Crystal; System; Functional; Remark; Mean differential reaction energy over the range from zero to this coverage [eV]
O adsorbed on clean Ta(110), coverage 13.0 nm⁻²; reaction O(g) → O(surface), cell area 0.92 nm²; RPBE//r²SCAN+rVV10; r2SCAN+rVV10 missed its lab check; -7.07